With LC-ωPBE-D3(BJ)/SMD//B3LYP-D4, we obtain for the aqueous cleavage of the Ga-N bond of GaCl2(H2O)-NH2 (a cluster model of GaN) by water (3 further explicit waters, in pure water, hydrolysis) (remark: this method missed its lab check; the metal has fewer neighbors than in many solids, so may react far more easily than its film; the metal may hold too few waters; ωB97M-V's barriers on metals are below measured ones) a Gibbs energy of activation at 25 °C taken as the largest increase from the reactants or any preceding minimum of 54.3 kJ/mol and a log10 of the per-bond transition state theory rate in s⁻¹ at 25 °C in pure H2O of 3.3.